DFT results

r2SCAN ΔSCF on r2SCAN+rVV10 geometries run on clean Cu(111), C atom (bonded to 3 H and Si; one of 3 alike) of intact adsorbed SiMe3(NH2), θ = 1.14 nm⁻² (remark: not checked against measurements) finished: initial-state part of the C 1s shift (relative to C bonded to 3 H and Si in gaseous SiMe3(NH2), after adding the adsorbate-free surface's work function) = 1.38 eV
r2SCAN ΔSCF on r2SCAN+rVV10 geometries run on bare Cu2O(111) surface, C atom (in C5H8N2; bonded to H, C and N; one of 2 alike) of reacted 1,3-dimethylimidazol-2-ylidene (turned into C5H8N2O (with O from the slab, with no bond to the surface)), θ = 0.81 nm⁻² (remark: not checked against measurements; another termination may be more stable; the surface is metastable, as it has a lower form; includes a rearrangement of the slab; other products may be lower) finished: initial-state part of the C 1s shift (relative to C bonded to H, C and N in gaseous IMe) = 1.77 eV
r2SCAN ΔSCF on r2SCAN+rVV10 geometries run on clean anatase TiO2(101) surface, C atom (bonded to 2 F and C; one of 2 alike) of intact adsorbed hexafluorobutadiene, θ = 0.86 nm⁻² (remark: not checked against measurements; at best metastable, as a reacted form is lower) finished: initial-state C 1s CLS vs. C with 2 F and one C as nearest neighbors in C4F6 vapor = 0.84 eV
r2SCAN ΔSCF on r2SCAN+rVV10 geometries run on clean Co(0001), C atom (in C2H5Zn; bonded to 3 H and C) of the adsorbed product of the step ZnEt2 → ZnEt* + Et*, θ = 1.19 nm⁻² (remark: not checked against measurements; the product may have lower forms) finished: initial-state part of the C 1s shift (relative to C bonded to 3 H and C in gaseous ZnEt2, after adding the adsorbate-free surface's work function) = 0.84 eV
r2SCAN ΔSCF on r2SCAN+rVV10 geometries run on hydroxyl-terminated hexagonal La2O3(0001) with a surface OH density of 10.0 nm⁻², C atom (in C6H17N2OZr; bonded to 2 H, N and C; one of 2 alike) of the adsorbed product of the step O-Zr(NEtMe)3* + H2O → O-Zr(NEtMe)2(OH)* + HNEtMe (earlier: Zr(NEtMe)4 binds at O-H and loses NEtMe as HNEtMe), θ = 0.83 nm⁻² (remark: not checked against measurements; one of several forms of this termination; the surface is metastable, as it has a lower form; the product may have lower forms) finished: initial-state part of the C 1s shift (relative to C bonded to 2 H, N and C in gaseous Zr(NEtMe)4) = -0.44 eV